First-principles data

We ran PBEsol on Sr2ZrTiO6 (Fm-3m) and found that its calculated density is 5.275 g/cc, its ⟨d$_{NN}$⟩ is 2.137 Å, its a-axis lattice constant is 8.024 Å and its average distance d$_{avg}$ from Sr to the 12 nearest atoms is 2.838 Å. When In4SeS3 (Pm) is calculated with PBEsol, the calculated density is 5.543 g/cc, the ⟨d$_{NN}$⟩ is 2.542 Å, the a-axis lattice constant is 4.422 Å, the b lattice parameter is 3.993 Å, the cell length c is 10.76 Å and the conventional-cell β is 90.31 °.